First-principles data

We ran HSE06 on an O vacancy (charge +1; the missing O was bonded to 2 Ga and 1 Zn; nearest metals Ga at 1.8 Å, Zn at 2.1 Å, Ga at 2.5 Å, In at 3.4 Å and In at 3.7 Å) in reduced-density amorphous InGaZnO4 (ρ = 5.24 g cm⁻³) (remark: not checked against measurements; a learned potential made the glass) and found that its energy relative to the mean of the two neighbouring charge states (positive if this form is never stable) is 0.31 eV.